DFT results

Task: estimate the r2SCAN ΔSCF result for the nearest metal to an H on metal at interstitial H (charge -1) in amorphous phase of In-Ga-Zn-O with 2:1:3 cation stoichiometry (remark: not checked against measurements; a learned potential made the glass; some sites aren't minima in HSE06; some sites include a lasting rearrangement of the glass; most sites probably have a lower form).
Answer: Zn 2p ΔBE spread (1σ over the 17 selected sites that are Zn) 0.32 eV

Q: What does HSE06 ΔSCF on r2SCAN geometries give for the metal atom (of those within 4 Å) whose 1s level changes most at an O vacancy (charge +2) in amorphous phase of In-Ga-Zn-O with 5:1:3 cation stoichiometry (remark: not checked against measurements; a learned potential made the glass; most sites include a lasting rearrangement of the glass)?
A: The Zn 2p ΔBE spread (1σ over the 13 selected sites that are Zn) is 0.57 eV.

Task: estimate the HSE06 ΔSCF on r2SCAN geometries result for the metal atom (of those within 4 Å) whose 1s level changes most at an O vacancy (charge +2) in amorphous In-Ga-Zn oxide (In:Ga:Zn = 3:2:1) (remark: not checked against measurements; a learned potential made the glass; most sites include a lasting rearrangement of the glass).
Answer: Zn 2p ΔBE spread (1σ over the 9 selected sites that are Zn) 0.45 eV

Task: estimate the HSE06 ΔSCF on r2SCAN geometries result for the metal atom (of those within 4 Å) whose 1s level changes most at an O vacancy (charge +2) in non-crystalline In-Zn oxide of metal composition In:Zn = 5:1 (remark: not checked against measurements; a learned potential made the glass; some sites include a lasting rearrangement of the glass).
Answer: Zn 2p ΔBE spread (1σ over the 6 selected sites that are Zn) 0.20 eV